DFT results

1. fcc Ag, substitutional Nb: r2SCAN site-projected magnetic moment at the solute, μ_solute 1.7 Bohr magnetons, change in total magnetic moment due to the defect 2.5 Bohr magnetons
2. hcp Co, Ta-vacancy complex, in the lowest-lying minimum on its diffusion path: RPBE site-projected magnetic moment at the solute, μ_solute -0.6 Bohr magnetons, change in total magnetic moment due to the defect -5.7 Bohr magnetons